We ran r²SCAN with spin–orbit coupling on CsCaPSe4 [P21/m] and found that its valence spin splitting is 0.00 meV, its valence spin splitting coefficient α is 0.00 eV Å, its conduction spin splitting is 0.00 meV and its conduction spin splitting coefficient α is 0.00 eV Å.
When CsCdAuSe2 [Cmme, #67] is calculated with r²SCAN with spin–orbit coupling, the valence spin splitting is 0.00 meV, the valence spin splitting coefficient α is 0.00 eV Å, the conduction spin splitting is 0.00 meV and the conduction spin splitting coefficient α is 0.00 eV Å.
When Tl2HgSnBr4 [C2/m, #12] is calculated with r²SCAN with spin–orbit coupling, the valence spin splitting is 0.00 meV, the valence spin splitting coefficient α is 0.00 eV Å, the conduction spin splitting is 0.00 meV and the conduction spin splitting coefficient α is 0.00 eV Å.
We ran r²SCAN with spin–orbit coupling on C6H20N4Si [P-1] and found that its valence spin splitting is 0.00 meV, its valence spin splitting coefficient α is 0.00 eV Å, its conduction spin splitting is 0.00 meV and its conduction spin splitting coefficient α is 0.00 eV Å.
When BaGa2O4 [Cmc2_1, #36] is calculated with r²SCAN with spin–orbit coupling, the valence spin splitting is 1 meV and the conduction spin splitting is 0.00 meV.
We ran r²SCAN with spin–orbit coupling on CdGaIO6 [P-31c, #163] and found that its valence spin splitting is 0.00 meV, its valence spin splitting coefficient α is 0.00 eV Å, its conduction spin splitting is 0.00 meV and its conduction spin splitting coefficient α is 0.00 eV Å.
We ran r²SCAN with spin–orbit coupling on La3Cu3Bi4 [I-43d] and found that its valence spin splitting is 2 meV and its conduction spin splitting is 5 meV.
We ran r²SCAN with spin–orbit coupling on superhydrous phase B (Mg10Si3O14(OH)4) [Pnnm, #58] and found that its valence spin splitting is 0.00 meV, its valence spin splitting coefficient α is 0.00 eV Å, its conduction spin splitting is 0.00 meV and its conduction spin splitting coefficient α is 0.00 eV Å.
When ilmenite-type CaSnO3 is calculated with r²SCAN with spin–orbit coupling, the valence spin splitting is 0.00 meV, the valence spin splitting coefficient α is 0.00 eV Å, the conduction spin splitting is 0.00 meV and the conduction spin splitting coefficient α is 0.00 eV Å.
When PaPdGeH [P3m1, #156] is calculated with r²SCAN with spin–orbit coupling, the valence spin splitting is 32 meV, the valence spin splitting coefficient α is 0.23 eV Å and the conduction spin splitting is 110 meV.
We ran r²SCAN with spin–orbit coupling on KLuSiS4 [P2_1, #4] and found that its valence spin splitting is 4 meV and its conduction spin splitting is 3 meV.
We ran r²SCAN with spin–orbit coupling on Ba2ZnMoN4 [Pmmn] and found that its valence spin splitting is 0.00 meV, its valence spin splitting coefficient α is 0.00 eV Å, its conduction spin splitting is 0.00 meV and its conduction spin splitting coefficient α is 0.00 eV Å.